First-principles data

Compound & Space group & Case & Method & Remark & Result \\
\hline
Co5Ti6 & Immm & - & r²SCAN+rVV10 & - & average DOS within approximately ±0.4 eV of the Fermi level 1.123 states/eV per atom \\
CoRuNi16 & C2/m & on the lattice of CoRuCu16 & r2SCAN meta-GGA & - & average DOS within approximately ±0.4 eV of the Fermi level 1.093 states/eV per atom; spin polarisation near the Fermi level -69.38 %; largest local magnetic moment (spin contribution) 2.109 μB \\
cubic Mn$_3$Se$_4$ & #227 & - & optB86b-vdW & not the ground state; doubtful: the result may owe much to the strain of another method's geometry & average DOS within approximately ±0.4 eV of the Fermi level 0.714 states/eV per atom; spin polarisation near the Fermi level 14.69 %; largest local magnetic moment (spin contribution) 4.116 μB \\
monoclinic Pt$_3$CoNb$_4$Ge$_4$ & #6 & - & DFT (PBEsol) & - & average DOS within approximately ±0.4 eV of the Fermi level 0.625 states/eV per atom \\
trigonal B$_3$Al$_3$As$_2$Sb$_4$ & #156 & - & r²SCAN+D4 & - & average DOS within approximately ±0.4 eV of the Fermi level 0.154 states/eV per atom \\
Cs2MoI3Br3 & P-3m1 & -1% biaxial strain in the (0001) plane & DFT (PBEsol) & - & average DOS within approximately ±0.4 eV of the Fermi level 0.423 states/eV per atom; spin polarisation near the Fermi level 88.86 %; largest local magnetic moment (spin contribution) 1.676 μB; strain-induced change in total energy 0.877 meV atom⁻¹; avg. in-plane stress (+ = tension) -0.375 GPa \\
hexagonal Fe$_3$GeTe$_2$ & #194 & - & rVV10 & - & average DOS within approximately ±0.4 eV of the Fermi level 0.824 states/eV per atom; spin polarisation near the Fermi level -20.56 %; G$_{VRH}$ 22.95 GPa; Young's modulus E in the Hill approximation 60.04 GPa; c$_{11}$ 139.3 GPa; c$_{12}$ 79.02 GPa \\
Hf2NiCu3AlGa & P3m1 & - & vdW-DF-cx & - & average DOS within approximately ±0.4 eV of the Fermi level 0.441 states/eV per atom \\